First-principles data

* VMoS2Se2 in R3m, #160, -0.8% biaxial strain parallel to (0001): rev-vdW-DF2 net magnetic moment μ 0.1 Bohr magnetons per atom
* Ru3Co4Ni in Pm: SOGGA net magnetic moment μ 0.5 Bohr magnetons per atom